Calculated properties

Within r2SCAN+SOC, the (010) face of Sr₂CaGa₂Ge₂ in Immm (d_slab = 11.6 Å) (remark: doubtful: it includes the strain energy of another functional's geometry) is found to have a surface energy γ of 0.9 J/m^2. The (110) face of KBaSb in F4̄3m (d_slab = 17.3 Å) was studied in HSE, where its surface energy γ equals 0.3 J/m^2. Within GGA-PBEsol, the (100) face of UAs₂ in P4/nmm (d_slab = 5.9 Å) is found to have a net magnetization of 0.5 μ_B/atom. Within SevenNet-l3i5 (machine-learned potential), a Ti_Sc center (site 1 of 2) in Sc₂Se₃ in C2/c (substituted fraction x = 1/12) is found to have a substitution energy E_sub of 1.6 eV. Within r2SCAN+SOC, the (110) face of ordered Ta₀.₅Nb₀.₅Mo in P4/mmm (d_slab = 6.8 Å) is found to have a surface energy γ of 2.9 J/m^2. ordered NaSe₀.₅S₀.₅ in P6₃mc was studied in SevenNet-0 (machine-learned potential), where its B_0 equals 21 GPa. Within r²SCAN, the (001) face of BaCu₂S₂ in Pnma (d_slab = 10.2 Å) is found to have an electron affinity of 1.9 eV. Within GGA-PBEsol, an In_Zn center in ordered Cd₀.₅Zn₀.₅Te in R3m (substituted fraction x = 1/7) (remark: doubtful) is found to have a total spin magnetic moment of the cell of 0.236 Bohr magnetons and a max. atomic spin moment m_s of 0.044 Bohr magnetons. A Zr_Cr center in C11b Cr₂Al in I4/mmm (substituted fraction x = 1/18) was studied in MACE-MPA-0 (machine-learned potential), where its substitution energy E_sub equals 1.5 eV. Within GGA-PBEsol, the (110) surface of PbSe2 in Pa-3 (7.6 Å film) is found to have an average distance from each atom to its closest neighbor of 2.542 angstrom, a geometric slab thickness excluding atomic radii of 6.414 angstrom and a shortest interatomic distance of 2.319 angstrom. The (010) surface of GdSeO3Cl in Pnma (3.5 Å film) was studied in PBEsol+SOC, where its VBM depth below vacuum equals 7.0 eV. Pb₂SiO₄ in Pnma was studied in r²SCAN, where its ρ_calc equals 7.808 g/cc, its average distance from each atom to its closest neighbor equals 1.823 angstrom, its lattice constant a equals 7.456 angstrom, its b equals 5.522 angstrom, its c-axis lattice parameter equals 10.47 angstrom and its mean shortest distance from Pb to any other atom equals 2.290 angstrom. Experiment gives Pb2SiO4 (phase not stated) a density of 7.6 g/cm³. Within HSE, MgZn3O4 in P21/m (remark: doubtful: it includes the strain energy of another functional's geometry) is found to have a formation enthalpy of -1.8 eV per atom. Within EAM (force field), Ti₂MoAl₃ in Cmmm is found to have an atomic volume of 17 A^3/atom. A slab model of the (112̄0) surface of NiAuSnSb (ca. 10 Å thick, in the ordered crystal's own setting, outermost Sn sites occupied by Pb) was studied in rev-vdW-DF2, where its D(E) averaged from about 0.2 eV below to about 0.2 eV above E_F equals 0.529 states/eV per atom. Within HSE, a neutral Sr vacancy in Sr2LaRh4Sb3 in P-4m2 (30-atom cell) is found to have a D(E) averaged from about 0.4 eV below to about 0.4 eV above E_F of 0.495 states/eV per atom. An Ir_Pt center in PtPd₃ in P6̄m2 (substituted fraction x = 1/9) was studied in optB88-vdW (remark: doubtful: it includes the strain energy of another functional's geometry), where its substitution energy E_sub equals 0.4 eV. The (100) face of SrRuIrGa₂ in I4̄m2 (d_slab = 8.5 Å) was studied in HSE (remark: doubtful: it includes the strain energy of another functional's geometry), where its surface energy γ equals 1.5 J/m^2. VWSn in I4/mmm was studied in r²SCAN, where its atomic volume equals 18 A^3/atom. The (110) surface of Ba2SrCl6 in Immm (8.2 Å film) was studied in HISS, where its computed energy gap equals 7.1 eV. The (0001) face of Pt₂Au in P3̄m1 (d_slab = 20.9 Å) was studied in SG4, where its surface energy γ equals 1.7 J/m^2. Within r2SCAN+D3(BJ), the (101̄0) face of ordered InP₀.₅Sb₀.₅ in P3̄m1 (d_slab = 3.4 Å) is found to have an electron work function of 4.6 eV. A Hg_Al center (site 3 of 3) in FeCo₆Al₅ in C2/m (substituted fraction x = 1/15) was studied in BEEF-vdW, where its D(E) averaged from about 0.4 eV below to about 0.4 eV above E_F equals 0.509 states/eV per atom, its spin polarization near the Fermi level equals 13.14 %, its total spin magnetic moment of the cell equals 16.05 Bohr magnetons and its max. atomic spin moment m_s equals 2.766 Bohr magnetons. Within HSE, a Va_O× center (site 2 of 2) in NaZnSO₄F in C2/c (vs. pure elements, 32 atoms/cell) (remark: doubtful: it includes the strain energy of another functional's geometry) is found to have an energy of formation of 2.9 eV.